Computed values

ThTlAuSeS₂ (Cmcm, no. 63) | TM (remark: doubtful: it includes the strain energy of another functional's geometry) | formation energy referenced to the Cmcm phases of ThTlAuSe₃ and ThTlAuS₃ 4.161 meV atom⁻¹
Th₂Tl₂Au₂SeS₅ (Amm2, no. 38) | r2SCAN (remark: doubtful: it includes the strain energy of another functional's geometry) | formation energy referenced to the Cmcm phases of ThTlAuSe₃ and ThTlAuS₃ 1.042 meV atom⁻¹